[PET-MAD-S 1.6 (machine-learned potential)] Pd6LaTe2(100) (I4mm), 4.1 Å thick: surface energy γ = 0.9 J/m²
[BLYP] Al2Zn3Pd2(001) (C2/m), 12.6 Å thick: mean density of states in a window of roughly ±0.2 eV centred on EF = 0.397 states/eV per atom